Calculated properties

- near-interface O vacancy in GeO2/Ge(001), 0.6 Å into the amorphous GeO2 from interface 1, total charge +1, reaction: among the atoms of Ge-H-Ge, a step that breaks Ge-H and forms Ge-Ge and O-H: HSE06 (remark: one path at one site in one model; a more direct path may be much lower; an end point may not be fully relaxed; may include a change elsewhere in the stack; more than one step, with one saddle converged; not checked against measurements) barrier for the forward reaction 1.37 eV
- the gas-phase reaction Hf(CF3)(OMe)3 → Hf(OMe)3 + CF3: a collision-limit estimate on r2SCAN-D4//PBE0-D3(BJ) (remark: not checked against measurements) log10 of an upper bound on the high-pressure rate constant in s⁻¹ at 200 °C -13.2, log10 of an upper bound on the high-pressure rate constant in s⁻¹ at 300 °C -7.2, log10 of an upper bound on the high-pressure rate constant in s⁻¹ at 400 °C -3.0